Simulation summary

According to EAM (force field), AlCu2Pt [F-43m] has an elastic tensor component C11 of 135.2 GPa, an elastic tensor component C12 of 136.6 GPa and an elastic tensor component C44 of 71.72 GPa.
At the LAK level, InCuSSe [Cc] (remark: doubtful: it includes the strain energy of another functional's geometry) shows a ΔE_f of -0.69 eV per atom.